Relaxed structures from a DFT study of an O vacancy near the interface of GeO2 on Ge(111)

They can include metastable forms and reference structures, such as a clean host or a free molecule. Learned potentials proposed many of the starting structures, and made any amorphous part.

A periodic cell (Ge119H4O63, charge +2), relaxed in r2SCAN:
186
Lattice="12.0419 0 0 -2.007 10.4286 0 0.332 0.7601 27.855" pbc="T T T"
Ge 4.198 0.22 0.753
Ge 6.175 3.686 0.79
Ge 4.092 7.221 0.844
Ge 2.083 3.62 0.921
Ge 11.895 0.311 0.964
Ge -0.039 7.152 0.96
Ge 10.081 3.76 1.114
Ge 8.123 0.24 1.154
Ge 8.161 7.283 1.194
Ge 0.02 9.559 1.455
Ge 4.153 2.524 1.625
Ge 2.084 6.018 1.58
Ge 6.092 6.028 1.609
Ge 0.059 2.582 1.819
Ge 8.092 2.578 1.849
Ge 4.08 9.465 1.78
Ge 10.094 6.027 1.984
Ge 8.077 9.531 2.047
Ge 0.055 9.53 4.028
Ge 4.109 2.53 4.11
Ge 2.064 6.017 4.076
Ge 6.085 6.008 4.112
Ge 4.076 9.496 4.219
Ge 0.072 2.56 4.25
Ge 8.076 2.582 4.281
Ge 10.094 6.02 4.388
Ge 8.091 9.516 4.43
Ge 4.074 4.852 4.948
Ge 2.101 1.378 4.988
Ge 6.085 1.383 5.045
Ge 2.04 8.332 4.959
Ge 10.101 1.434 5.111
Ge 0.116 4.866 5.068
Ge 8.047 4.884 5.123
Ge 6.063 8.29 5.066
Ge 10.154 8.363 5.1
Ge 4.053 4.846 7.417
Ge 2.046 8.325 7.445
Ge 2.08 1.376 7.465
Ge 6.08 1.394 7.487
Ge 10.085 1.425 7.538
Ge 0.094 4.853 7.51
Ge 6.054 8.301 7.512
Ge 8.046 4.876 7.575
Ge 10.112 8.351 7.557
Ge 12.102 0.252 8.331
Ge 2.101 3.679 8.345
Ge 10.106 3.74 8.345
Ge 4.043 7.135 8.309
Ge 0.079 7.152 8.343
Ge 2.087 10.646 8.286
Ge 6.084 10.633 8.3
Ge 6.023 3.7 8.351
Ge 8.076 7.193 8.389
Ge 2.1 10.646 10.73
Ge 6.08 10.633 10.742
Ge 2.102 3.685 10.824
Ge 5.979 3.692 10.811
Ge 10.097 3.741 10.79
Ge 0.062 7.14 10.785
Ge 4.042 7.113 10.771
Ge 10.074 10.691 10.775
Ge 8.044 7.187 10.863
Ge 0.081 9.491 11.438
Ge 8.052 2.551 11.462
Ge 0.078 2.572 11.63
Ge 4.097 9.43 11.558
Ge 2.062 5.991 11.713
Ge 6.03 5.985 11.721
Ge 10.084 6.043 11.669
Ge 8.09 9.52 11.674
Ge 4.049 2.45 11.782
Ge 0.06 9.512 13.815
Ge 8.003 2.597 13.852
Ge 4.121 9.382 13.991
Ge 0.063 2.577 14.085
Ge 10.037 6.024 14.126
Ge 5.984 5.916 14.214
Ge 1.994 6.015 14.203
Ge 8.095 9.546 14.15
Ge 3.994 2.35 14.334
Ge 10.003 1.532 14.707
Ge 6.209 1.234 14.803
Ge 8.059 4.802 14.85
Ge 2.03 8.42 14.793
Ge 10.195 8.384 14.791
Ge 6.154 8.268 14.927
Ge 1.866 1.179 15.035
Ge -0.029 4.875 14.996
Ge 3.93 4.703 15.06
O 9.785 2.247 16.336
O 6.88 0.694 16.363
H 8.197 4.634 16.354
O -1.375 8.672 16.493
O 1.898 8.917 16.514
O 6.532 8.272 16.676
O 3.8 4.439 16.803
Ge -1.097 10.338 17.056
O 4.048 7.363 17.239
Ge 0.224 5.229 17.435
O 1.536 6.384 17.609
O 9.303 10.692 17.625
O 6.25 5.63 17.699
Ge 5.675 7.278 17.844
Ge 2.451 7.836 17.788
Ge 10.186 1.573 17.892
O 6.401 2.884 17.946
Ge 7.036 1.258 18.004
O 1.179 3.843 18.033
Ge 2.917 3.964 18.221
O 10.933 5.871 18.36
O 0.006 10.197 18.408
O 3.344 2.296 18.547
O 8.666 1.106 18.615
O 10.984 2.817 18.811
Ge 6.815 4.364 18.765
O 8.552 4.396 18.888
O 4.075 10.564 18.897
O 8.566 7.181 19.261
Ge 9.552 5.74 19.412
O 2.438 8.396 19.426
Ge 2.528 1.057 19.482
O 3.466 4.987 19.537
O 5.843 7.839 19.48
Ge 3.09 9.866 20.131
Ge 7.4 7.966 20.302
O 7.815 9.652 20.316
O 1.127 1.524 20.389
Ge 11.798 2.587 20.355
O 6.127 4.353 20.37
O 1.741 10.882 20.566
O 0.333 4.111 20.948
Ge 4.486 4.648 20.916
O 9.975 5.575 21.082
O 10.505 1.922 21.322
O 4.031 9.56 21.549
O 0.469 6.777 21.681
Ge 7.972 10.728 21.677
O 3.89 3.286 21.838
Ge -0.529 5.327 21.887
O 4.562 6.061 21.924
O 7.265 7.167 21.858
O 6.45 10.778 22.515
O 0.264 9.55 22.604
O 9.293 10.009 22.577
Ge 5.909 6.682 22.853
Ge 0.828 7.925 22.932
Ge 3.896 9.031 23.206
H 11.274 4.919 23.317
H 8.567 0.685 23.417
O 2.045 1.845 23.398
O 2.513 7.97 23.353
Ge 3.352 3.003 23.469
O 5.27 8.069 23.694
O 6.395 5.444 24.033
Ge 0.037 10.623 23.97
O 2.744 4.492 24.173
O -0.12 7.446 24.333
Ge 9.171 9.807 24.284
O 3.977 10.366 24.344
O 4.624 2.436 24.548
O 8.71 8.154 24.526
O 7.969 10.907 24.922
O -1.342 10.259 24.958
O 1.286 10.369 25.174
Ge 4.791 0.827 25.253
O 9.903 3.119 25.746
Ge 2.921 5.076 25.803
Ge 6.17 5.491 25.773
Ge 0.407 6.758 25.825
O -0.142 5.098 25.919
O 9.222 5.803 25.862
O 2.136 6.626 25.992
Ge 8.477 7.36 26.039
Ge 10.094 1.487 26.334
O 4.52 5.525 26.296
O 6.785 7.034 26.344
Ge 10.322 4.62 26.55
O 5.192 0.984 26.94
O 6.841 4.274 26.872
O 2.365 3.955 27.029
O -0.191 7.771 27.102
O 8.696 0.971 27.25
O 11.638 1.36 27.158
H 4.421 8.134 27.184
O 8.934 8.414 27.346

A periodic cell (Ge119H4O63, charge +1, net moment 1 μB), relaxed in r2SCAN:
186
Lattice="12.0419 0 0 -2.007 10.4286 0 0.332 0.7601 27.855" pbc="T T T"
Ge 4.199 0.219 0.766
Ge 6.175 3.689 0.797
Ge 2.083 3.621 0.931
Ge 4.092 7.221 0.856
Ge 11.899 0.307 0.973
Ge -0.036 7.153 0.966
Ge 10.082 3.759 1.126
Ge 8.124 0.237 1.163
Ge 8.161 7.283 1.204
Ge 0.016 9.561 1.458
Ge 4.147 2.527 1.627
Ge 2.077 6.02 1.584
Ge 6.087 6.031 1.613
Ge 0.056 2.58 1.824
Ge 8.084 2.577 1.849
Ge 4.075 9.468 1.785
Ge 10.09 6.031 1.986
Ge 8.072 9.534 2.05
Ge 0.057 9.529 4.035
Ge 4.111 2.531 4.115
Ge 2.064 6.017 4.083
Ge 6.086 6.008 4.117
Ge 4.078 9.496 4.227
Ge 0.074 2.559 4.258
Ge 8.077 2.58 4.284
Ge 10.098 6.019 4.393
Ge 8.093 9.514 4.435
Ge 4.068 4.855 4.945
Ge 2.097 1.38 4.988
Ge 6.08 1.385 5.045
Ge 2.036 8.333 4.959
Ge 10.096 1.434 5.108
Ge 0.11 4.867 5.072
Ge 8.044 4.884 5.118
Ge 6.058 8.292 5.065
Ge 10.148 8.365 5.1
Ge 4.055 4.847 7.416
Ge 2.047 8.327 7.448
Ge 2.083 1.377 7.467
Ge 6.082 1.394 7.49
Ge 10.087 1.423 7.536
Ge 0.096 4.852 7.516
Ge 6.056 8.302 7.512
Ge 8.049 4.875 7.572
Ge 10.115 8.35 7.558
Ge 12.098 0.254 8.324
Ge 2.098 3.682 8.344
Ge 6.019 3.703 8.343
Ge 10.101 3.74 8.341
Ge 4.04 7.137 8.304
Ge 0.075 7.154 8.342
Ge 2.084 10.648 8.286
Ge 6.08 10.634 8.296
Ge 8.073 7.193 8.383
Ge 2.104 10.646 10.733
Ge 6.083 10.632 10.74
Ge 2.105 3.684 10.826
Ge 5.984 3.693 10.805
Ge 10.097 3.739 10.787
Ge 0.065 7.14 10.785
Ge 4.046 7.117 10.769
Ge 10.079 10.689 10.769
Ge 8.047 7.186 10.859
Ge 0.077 9.495 11.431
Ge 8.046 2.551 11.451
Ge 0.073 2.574 11.619
Ge 4.093 9.432 11.55
Ge 2.06 5.995 11.703
Ge 6.026 5.986 11.71
Ge 10.079 6.044 11.659
Ge 8.087 9.522 11.663
Ge 4.047 2.455 11.775
Ge 8.003 2.593 13.842
Ge 0.061 9.505 13.809
Ge 4.124 9.387 13.988
Ge 0.061 2.572 14.076
Ge 10.035 6.026 14.119
Ge 8.099 9.542 14.143
Ge 5.987 5.92 14.207
Ge 2.001 6.017 14.195
Ge 3.999 2.356 14.333
Ge 9.996 1.53 14.69
Ge 6.199 1.239 14.791
Ge 8.052 4.802 14.834
Ge 2.028 8.424 14.779
Ge 10.187 8.387 14.782
Ge 6.146 8.274 14.91
Ge 1.863 1.183 15.014
Ge -0.032 4.878 14.975
Ge 3.928 4.709 15.051
O 9.793 2.246 16.328
H 8.196 4.628 16.338
O 6.874 0.695 16.355
O -1.379 8.676 16.489
O 1.889 8.907 16.509
O 6.53 8.278 16.666
O 3.804 4.447 16.801
Ge -1.092 10.343 17.038
O 4.047 7.362 17.238
Ge 0.223 5.228 17.415
O 1.54 6.372 17.64
O 9.318 10.698 17.647
O 6.254 5.637 17.697
Ge 5.678 7.285 17.832
Ge 2.448 7.833 17.781
Ge 10.191 1.574 17.881
O 6.403 2.886 17.942
Ge 7.041 1.261 17.991
O 1.174 3.838 18.021
Ge 2.911 3.971 18.21
O 10.934 5.865 18.355
O 0.013 10.2 18.395
O 3.346 2.306 18.547
O 8.669 1.107 18.605
O 10.972 2.823 18.813
Ge 6.812 4.367 18.759
O 8.548 4.398 18.896
O 4.086 10.574 18.903
O 8.575 7.187 19.263
Ge 9.555 5.74 19.406
O 2.443 8.4 19.419
Ge 2.528 1.06 19.468
O 3.453 4.986 19.539
O 5.846 7.84 19.472
Ge 3.089 9.871 20.123
Ge 11.797 2.586 20.346
Ge 7.399 7.964 20.299
O 7.809 9.652 20.322
O 1.128 1.524 20.379
O 6.12 4.353 20.363
O 1.739 10.885 20.557
Ge 4.48 4.648 20.91
O 0.335 4.106 20.951
O 9.979 5.575 21.077
O 10.511 1.919 21.324
O 4.026 9.568 21.546
O 0.471 6.774 21.683
Ge 7.973 10.728 21.681
O 3.894 3.287 21.842
Ge -0.528 5.324 21.885
O 4.558 6.061 21.919
O 7.262 7.161 21.853
O 6.452 10.788 22.523
O 0.262 9.547 22.6
O 9.29 10.007 22.584
Ge 5.905 6.68 22.85
Ge 0.827 7.924 22.933
Ge 3.894 9.036 23.202
H 11.272 4.919 23.316
O 2.514 7.971 23.346
H 8.578 0.68 23.429
O 2.046 1.843 23.392
Ge 3.351 3.003 23.471
O 5.27 8.073 23.683
O 6.387 5.442 24.03
Ge 0.037 10.621 23.966
O 2.737 4.489 24.175
O -0.123 7.451 24.333
Ge 9.17 9.809 24.293
O 3.975 10.368 24.342
O 4.622 2.433 24.549
O 8.715 8.155 24.532
O 7.97 10.912 24.927
O -1.34 10.263 24.957
O 1.289 10.363 25.165
Ge 4.79 0.826 25.259
O 9.904 3.121 25.752
Ge 2.912 5.077 25.806
Ge 6.165 5.492 25.774
Ge 0.398 6.761 25.83
O -0.153 5.102 25.913
O 9.216 5.802 25.867
O 2.129 6.629 25.98
Ge 8.473 7.361 26.046
Ge 10.091 1.489 26.347
O 4.512 5.533 26.284
O 6.777 7.04 26.33
Ge 10.318 4.62 26.564
O 5.189 0.979 26.943
O 6.833 4.277 26.872
O 2.357 3.959 27.032
O -0.196 7.776 27.103
O 11.636 1.357 27.162
H 4.415 8.136 27.196
O 8.689 0.974 27.252
O 8.924 8.419 27.348

A periodic cell (Ge119H4O63, charge -1, net moment 1 μB), relaxed in r2SCAN:
186
Lattice="12.0419 0 0 -2.007 10.4286 0 0.332 0.7601 27.855" pbc="T T T"
Ge 4.206 0.227 0.788
Ge 6.187 3.706 0.815
Ge 2.095 3.635 0.94
Ge 4.108 7.24 0.868
Ge 11.914 0.323 0.981
Ge -0.014 7.174 0.966
Ge 8.136 0.251 1.179
Ge 10.089 3.773 1.155
Ge 8.173 7.3 1.209
Ge 0.024 9.58 1.481
Ge 4.156 2.542 1.639
Ge 2.089 6.038 1.592
Ge 6.097 6.051 1.626
Ge 0.067 2.598 1.841
Ge 4.083 9.487 1.802
Ge 8.085 2.589 1.872
Ge 10.107 6.061 1.985
Ge 8.085 9.553 2.058
Ge 4.133 2.556 4.137
Ge 2.087 6.044 4.094
Ge 6.111 6.035 4.13
Ge 0.079 9.558 4.062
Ge 4.1 9.522 4.247
Ge 0.098 2.59 4.282
Ge 8.098 2.6 4.312
Ge 10.131 6.052 4.394
Ge 8.119 9.537 4.448
Ge 2.114 1.411 5.013
Ge 4.086 4.887 4.952
Ge 2.055 8.361 4.974
Ge 6.092 1.409 5.075
Ge 10.118 1.458 5.126
Ge 0.13 4.905 5.091
Ge 8.074 4.919 5.11
Ge 6.076 8.322 5.075
Ge 10.168 8.395 5.12
Ge 4.086 4.884 7.424
Ge 2.114 1.416 7.499
Ge 6.105 1.42 7.528
Ge 0.132 4.905 7.54
Ge 6.087 8.337 7.526
Ge 2.077 8.364 7.467
Ge 10.129 1.452 7.558
Ge 8.095 4.916 7.559
Ge 10.152 8.389 7.583
Ge 4.101 0.245 8.327
Ge 8.118 0.241 8.31
Ge 6.064 3.753 8.315
Ge 10.134 3.778 8.336
Ge 4.065 7.174 8.312
Ge 0.089 0.287 8.365
Ge 2.121 3.732 8.361
Ge 0.105 7.212 8.386
Ge 8.1 7.231 8.387
Ge 12.144 0.302 10.822
Ge 2.136 3.733 10.843
Ge 6.052 3.751 10.763
Ge 10.15 3.769 10.78
Ge 0.109 7.224 10.844
Ge 4.079 7.162 10.783
Ge 2.108 10.676 10.784
Ge 6.131 10.669 10.758
Ge 8.09 7.232 10.864
Ge 8.087 2.599 11.428
Ge 4.122 9.482 11.538
Ge 10.116 6.08 11.627
Ge 0.088 9.555 11.624
Ge 4.12 2.535 11.698
Ge 0.1 2.623 11.655
Ge 2.088 6.046 11.728
Ge 6.062 6.033 11.696
Ge 8.13 9.56 11.687
Ge 8.1 2.621 13.822
Ge 4.164 9.459 13.974
Ge 0.246 2.571 14.12
Ge 10.073 6.107 14.076
Ge 0.083 9.732 14.058
Ge 4.016 2.414 14.186
Ge 6.027 5.969 14.204
Ge 2.038 6.097 14.236
Ge 8.152 9.588 14.184
Ge 6.216 1.338 14.712
Ge 10.109 1.587 14.655
Ge 8.102 4.85 14.777
Ge 2.063 8.528 14.797
Ge -0.024 4.903 14.905
Ge 6.168 8.327 14.884
Ge 10.211 8.434 14.869
Ge 3.962 4.728 14.988
Ge 2.062 1.408 15.37
O 6.821 0.762 16.32
O 9.754 2.2 16.321
H 8.256 4.671 16.284
O 2.116 9.002 16.547
O 10.49 8.259 16.642
O 3.827 4.356 16.747
O 6.482 8.312 16.678
O 4.046 7.161 17.299
Ge 0.206 5.236 17.357
O 1.408 6.503 17.505
O 9.081 10.494 17.462
O 6.353 5.628 17.689
Ge 10.106 1.457 17.84
Ge 5.693 7.246 17.808
Ge 2.487 7.811 17.759
Ge 6.962 1.246 17.968
O 6.303 2.864 18.041
Ge 10.32 9.337 18.033
O 1.184 3.908 18.055
Ge 2.925 3.897 18.146
O -0.129 10.173 18.19
O 3.3 2.233 18.546
O 11.003 5.788 18.488
O 8.578 1.119 18.628
O 11.003 2.658 18.74
Ge 6.824 4.345 18.768
O 8.562 4.331 18.917
O 4.04 10.515 18.871
Ge 2.422 0.95 19.338
O 8.627 7.144 19.318
Ge 9.573 5.656 19.442
O 2.474 8.304 19.43
O 3.493 4.903 19.49
O 5.862 7.786 19.466
Ge 3.029 9.828 20.087
O 1.044 1.371 20.325
Ge 11.769 2.503 20.299
Ge 7.394 7.908 20.306
O 7.83 9.599 20.316
O 6.163 4.418 20.391
O 1.616 10.771 20.457
O 0.322 4.003 20.944
Ge 4.492 4.621 20.883
O 9.958 5.474 21.129
O 10.46 1.889 21.296
O 3.948 9.625 21.548
O 0.449 6.699 21.682
Ge 7.95 10.697 21.669
O 3.948 3.257 21.841
Ge -0.524 5.226 21.89
O 4.523 6.035 21.906
O 7.247 7.139 21.873
O 6.433 10.726 22.52
O 0.223 9.489 22.576
O 9.276 10.008 22.584
Ge 5.869 6.648 22.84
Ge 0.798 7.869 22.917
Ge 3.859 9.021 23.178
O 2.073 1.807 23.343
H 11.326 4.823 23.33
O 2.49 7.938 23.31
H 6.557 11.036 23.43
Ge 3.371 2.975 23.457
O 5.237 8.056 23.648
Ge 0.038 10.59 23.928
O 6.359 5.42 24.024
O 2.736 4.447 24.17
O -0.143 7.415 24.326
Ge 9.162 9.82 24.296
O 3.966 10.326 24.349
O 4.625 2.398 24.549
O 8.714 8.165 24.532
O -1.338 10.277 24.936
O 7.97 10.93 24.928
O 1.289 10.32 25.122
Ge 4.783 0.791 25.264
O 9.907 3.133 25.759
Ge 2.907 5.057 25.798
Ge 6.162 5.488 25.775
Ge 0.397 6.757 25.835
O -0.155 5.102 25.941
O 9.225 5.814 25.867
O 2.13 6.616 25.932
Ge 8.471 7.367 26.047
O 4.505 5.529 26.268
O 6.769 7.048 26.295
Ge 10.094 1.501 26.36
Ge 10.31 4.628 26.594
O 5.169 0.946 26.943
O 6.84 4.289 26.876
O 2.357 3.958 27.035
O -0.163 7.809 27.089
O 11.645 1.364 27.16
H 4.427 8.159 27.206
O 8.69 0.988 27.257
O 8.915 8.434 27.339

A periodic cell (Ge119H4O63, charge -2), relaxed in r2SCAN:
186
Lattice="12.0419 0 0 -2.007 10.4286 0 0.332 0.7601 27.855" pbc="T T T"
Ge 4.233 0.218 0.782
Ge 6.214 3.683 0.823
Ge 4.141 7.219 0.876
Ge 11.953 0.3 0.973
Ge 2.12 3.62 0.956
Ge 0.015 7.158 0.97
Ge 10.131 3.757 1.145
Ge 8.174 0.235 1.171
Ge 8.201 7.278 1.216
Ge 0.061 9.562 1.488
Ge 2.119 6.022 1.604
Ge 6.129 6.028 1.647
Ge 4.185 2.526 1.65
Ge 0.099 2.571 1.846
Ge 4.117 9.475 1.793
Ge 8.126 2.575 1.862
Ge 10.139 6.042 1.99
Ge 8.121 9.537 2.059
Ge 4.171 2.543 4.147
Ge 2.125 6.026 4.106
Ge 0.119 9.542 4.07
Ge 6.152 6.019 4.154
Ge 4.14 9.511 4.242
Ge 0.133 2.567 4.284
Ge 8.143 2.594 4.303
Ge 10.167 6.034 4.402
Ge 8.158 9.529 4.451
Ge 2.152 1.396 5.019
Ge 4.125 4.87 4.972
Ge 2.098 8.345 4.979
Ge 6.143 1.401 5.066
Ge 10.152 1.45 5.137
Ge 0.167 4.88 5.092
Ge 8.116 4.901 5.139
Ge 6.117 8.314 5.085
Ge 10.205 8.381 5.125
Ge 4.133 4.864 7.447
Ge 2.159 1.403 7.504
Ge 6.169 1.419 7.515
Ge 0.176 4.873 7.539
Ge 6.136 8.332 7.54
Ge 2.124 8.351 7.47
Ge 10.168 1.452 7.572
Ge 8.149 4.899 7.598
Ge 10.193 8.378 7.588
Ge 4.17 0.245 8.295
Ge 8.166 0.235 8.337
Ge 6.112 3.736 8.35
Ge 4.115 7.162 8.317
Ge 0.126 0.283 8.364
Ge 2.164 3.711 8.383
Ge 10.191 3.767 8.398
Ge 0.146 7.181 8.363
Ge 8.147 7.221 8.41
Ge 2.187 10.701 10.736
Ge 0.147 0.309 10.817
Ge 6.093 3.724 10.805
Ge 0.149 7.182 10.811
Ge 4.134 7.154 10.784
Ge 6.185 10.672 10.793
Ge 2.186 3.684 10.869
Ge 10.232 3.754 10.862
Ge 8.139 7.225 10.894
Ge 8.148 2.604 11.482
Ge 0.169 9.53 11.454
Ge 4.164 9.475 11.543
Ge 2.136 6.025 11.69
Ge 6.106 6.016 11.711
Ge 10.163 6.089 11.695
Ge 8.186 9.555 11.716
Ge 4.169 2.517 11.787
Ge 0.174 2.588 11.79
Ge 0.241 10 13.81
Ge 8.184 2.616 13.885
Ge 4.247 9.481 13.992
Ge 6.038 5.918 14.221
Ge 2.111 6.052 14.185
Ge 10.16 6.172 14.173
Ge 8.222 9.62 14.228
Ge 3.805 2.148 14.286
Ge 0.568 2.397 14.285
Ge 2.076 8.511 14.586
Ge 6.215 1.387 14.703
Ge 10.258 1.647 14.668
Ge 10.418 8.613 14.694
Ge 0.052 4.838 14.828
Ge 8.156 4.878 14.789
Ge 3.957 4.569 14.936
Ge 6.225 8.287 14.87
O 6.834 0.735 16.31
H 8.243 4.708 16.308
O 9.843 2.196 16.36
O -1.067 9.041 16.457
O 1.836 9.037 16.484
Ge 0.331 10.441 16.485
O 3.619 4.476 16.733
O 6.397 8.269 16.696
Ge 0.15 5.314 17.252
O 3.851 7.311 17.261
O 6.097 5.595 17.68
O 1.08 6.714 17.815
Ge 5.514 7.246 17.787
Ge 2.305 7.905 17.798
O 9.218 10.6 17.799
Ge 6.968 1.267 17.935
Ge 10.13 1.502 17.91
O 6.205 2.845 17.993
O 10.636 5.749 18.019
O 1.071 4.038 18.121
Ge 2.811 3.991 18.164
Ge 10.243 9.166 18.273
O 0.019 10.2 18.42
O 8.563 1.161 18.64
O 3.21 2.337 18.599
Ge 6.676 4.335 18.736
O 10.916 2.764 18.863
O 8.405 4.272 18.922
O 4.014 10.555 18.851
O 8.331 7.019 19.187
Ge 9.439 5.641 19.253
Ge 2.474 1.067 19.536
O 3.383 5.007 19.504
O 5.665 7.766 19.462
O 2.361 8.463 19.45
Ge 3.06 9.914 20.126
Ge 7.227 7.84 20.261
O 7.702 9.519 20.32
O 1.027 1.408 20.433
Ge 11.707 2.502 20.385
O 6.027 4.384 20.371
O 1.739 10.958 20.61
Ge 4.377 4.651 20.881
O 9.984 5.607 20.9
O 0.254 3.972 21.105
O 10.416 1.799 21.345
O 4.017 9.596 21.541
O 0.464 6.704 21.675
Ge 7.898 10.6 21.674
O 3.788 3.281 21.808
Ge -0.619 5.306 21.843
O 7.161 7.075 21.837
O 4.445 6.019 21.961
O 0.231 9.502 22.549
O 9.242 9.898 22.556
O 6.414 10.649 22.585
Ge 5.821 6.613 22.862
Ge 0.811 7.883 22.899
Ge 3.884 9.029 23.183
H 11.028 5.024 23.27
O 2.498 7.966 23.295
O 2.01 1.802 23.378
Ge 3.304 2.977 23.448
H 6.579 10.987 23.478
O 5.228 8.031 23.685
Ge 0.026 10.574 23.924
O 6.338 5.386 24.033
O 2.698 4.446 24.186
O -0.122 7.452 24.32
Ge 9.155 9.757 24.276
O 3.969 10.34 24.347
O 4.598 2.393 24.49
O 8.702 8.108 24.535
O -1.346 10.211 24.915
O 7.994 10.898 24.916
O 1.286 10.317 25.111
Ge 4.772 0.804 25.245
O 9.961 3.105 25.745
Ge 2.893 5.051 25.812
Ge 6.155 5.452 25.786
Ge 0.409 6.769 25.822
O -0.146 5.112 25.884
O 9.22 5.766 25.878
O 2.141 6.624 25.929
Ge 8.472 7.322 26.059
Ge 10.139 1.471 26.349
O 4.498 5.499 26.277
O 6.768 7.01 26.303
Ge 10.35 4.604 26.583
O 5.163 0.984 26.919
O 6.836 4.25 26.875
O 2.338 3.954 27.046
O 11.691 1.326 27.143
O -0.155 7.796 27.093
O 8.732 0.971 27.247
H 4.462 8.128 27.213
O 8.924 8.401 27.335

A periodic cell (Ge119H4O63, charge -2), relaxed in r2SCAN:
186
Lattice="12.0419 0 0 -2.007 10.4286 0 0.332 0.7601 27.855" pbc="T T T"
Ge 4.18 0.206 0.793
Ge 6.163 3.684 0.838
Ge 4.086 7.221 0.877
Ge 11.894 0.304 0.985
Ge 2.069 3.616 0.95
Ge -0.036 7.157 0.97
Ge 8.118 0.231 1.184
Ge 10.067 3.755 1.163
Ge 8.151 7.28 1.223
Ge 0.002 9.561 1.494
Ge 2.066 6.02 1.601
Ge 6.074 6.032 1.641
Ge 4.13 2.52 1.653
Ge 4.062 9.471 1.809
Ge 0.044 2.578 1.853
Ge 8.066 2.568 1.885
Ge 10.088 6.043 1.995
Ge 8.066 9.535 2.069
Ge 2.066 6.028 4.104
Ge 6.09 6.018 4.143
Ge 0.058 9.542 4.075
Ge 4.111 2.537 4.151
Ge 0.078 2.573 4.295
Ge 8.08 2.582 4.327
Ge 4.08 9.507 4.255
Ge 10.113 6.036 4.405
Ge 8.1 9.521 4.459
Ge 2.092 1.394 5.032
Ge 4.065 4.87 4.965
Ge 2.035 8.344 4.986
Ge 6.072 1.392 5.09
Ge 10.101 1.44 5.143
Ge 0.112 4.889 5.106
Ge 8.056 4.903 5.122
Ge 6.056 8.306 5.088
Ge 10.149 8.379 5.136
Ge 4.068 4.868 7.438
Ge 2.092 1.4 7.52
Ge 6.088 1.404 7.544
Ge 2.059 8.349 7.48
Ge 6.07 8.322 7.539
Ge 10.115 1.436 7.575
Ge 0.115 4.892 7.558
Ge 8.081 4.902 7.571
Ge 10.134 8.374 7.6
Ge 4.081 0.229 8.344
Ge 8.105 0.227 8.326
Ge 6.049 3.739 8.327
Ge 4.048 7.158 8.327
Ge 12.112 0.27 8.396
Ge 2.104 3.717 8.381
Ge 10.118 3.763 8.352
Ge 0.088 7.201 8.408
Ge 8.082 7.217 8.405
Ge 6.039 3.738 10.774
Ge 10.138 3.757 10.796
Ge 4.062 7.147 10.797
Ge 2.086 10.66 10.802
Ge 6.127 10.655 10.773
Ge 2.12 3.718 10.864
Ge 0.09 7.218 10.868
Ge 8.076 7.223 10.882
Ge 10.116 10.71 10.859
Ge 8.074 2.586 11.44
Ge 4.111 9.473 11.536
Ge 10.099 6.066 11.648
Ge 4.111 2.52 11.71
Ge 0.084 2.608 11.681
Ge 2.068 6.034 11.748
Ge 6.049 6.021 11.707
Ge 0.071 9.547 11.673
Ge 8.108 9.54 11.742
Ge 8.097 2.609 13.835
Ge 4.158 9.451 13.966
Ge 0.239 2.555 14.146
Ge 10.059 6.124 14.093
Ge 0.055 9.721 14.114
Ge 4 2.39 14.195
Ge 6.015 5.956 14.213
Ge 2.013 6.092 14.256
Ge 8.15 9.564 14.254
Ge 6.212 1.327 14.721
Ge 10.1 1.57 14.676
Ge 8.096 4.842 14.777
Ge 2.064 8.534 14.802
Ge -0.056 4.889 14.915
Ge 6.138 8.307 14.915
Ge 3.944 4.712 14.972
Ge 10.208 8.424 14.986
Ge 2.056 1.403 15.419
O 6.828 0.754 16.32
O 9.739 2.191 16.325
H 8.23 4.663 16.286
O 2.255 9.046 16.529
O 3.815 4.305 16.718
O 10.45 8.202 16.706
O 6.335 8.258 16.719
Ge 0.153 5.278 17.357
O 1.179 6.699 17.396
O 3.925 7.002 17.363
O 9.111 10.438 17.427
O 6.287 5.547 17.692
Ge 10.156 1.376 17.81
Ge 5.583 7.147 17.835
Ge 2.425 7.823 17.756
Ge 6.989 1.202 17.981
O 6.268 2.793 18.099
Ge 2.934 3.908 18.15
O 1.201 4.029 18.08
O -0.115 10.237 18.087
Ge 10.307 9.203 18.271
O 10.951 5.723 18.526
O 8.607 1.108 18.619
O 3.306 2.266 18.566
O 11.038 2.614 18.706
Ge 6.801 4.288 18.786
O 8.537 4.245 18.926
O 4.099 10.435 18.879
Ge 2.423 0.924 19.277
O 8.424 6.985 19.303
Ge 9.505 5.607 19.449
O 2.429 8.296 19.432
O 3.505 4.92 19.493
O 5.735 7.682 19.497
Ge 3.02 9.815 20.075
O 1.109 1.402 20.348
Ge 11.778 2.453 20.271
Ge 7.283 7.835 20.308
O 7.675 9.531 20.305
O 6.149 4.4 20.418
O 1.638 10.795 20.432
Ge 4.475 4.601 20.892
O 0.264 3.967 20.958
O 9.898 5.476 21.142
O 10.458 1.818 21.254
O 3.924 9.573 21.549
Ge 7.888 10.648 21.621
O 0.413 6.661 21.689
O 3.922 3.235 21.849
Ge -0.582 5.194 21.881
O 7.182 7.121 21.91
O 4.474 5.989 21.953
O 6.393 10.741 22.515
O 0.195 9.474 22.564
O 9.196 9.929 22.55
Ge 5.816 6.621 22.873
Ge 0.754 7.846 22.904
Ge 3.813 8.993 23.18
H 11.269 4.81 23.328
O 2.438 7.918 23.326
H 8.55 0.67 23.401
O 2.028 1.796 23.362
Ge 3.332 2.957 23.456
O 5.175 8.021 23.692
Ge -0.007 10.569 23.916
O 6.321 5.397 24.061
O 2.702 4.428 24.182
O -0.181 7.411 24.33
Ge 9.103 9.789 24.263
O 3.909 10.305 24.35
O 8.652 8.14 24.546
O 4.577 2.38 24.563
O -1.397 10.247 24.901
O 7.939 10.919 24.919
O 1.228 10.307 25.134
Ge 4.729 0.768 25.265
O 9.888 3.114 25.771
Ge 2.872 5.035 25.808
Ge 6.124 5.464 25.805
Ge 0.368 6.751 25.831
O -0.185 5.095 25.948
O 9.189 5.794 25.887
O 2.101 6.598 25.943
Ge 8.432 7.347 26.063
O 4.467 5.496 26.304
O 6.734 7.02 26.336
Ge 10.08 1.476 26.357
Ge 10.286 4.612 26.602
O 5.127 0.916 26.945
O 6.808 4.262 26.899
O 2.313 3.939 27.047
O -0.186 7.798 27.094
O 11.629 1.339 27.161
H 4.403 8.139 27.215
O 8.679 0.965 27.263
O 8.888 8.413 27.352
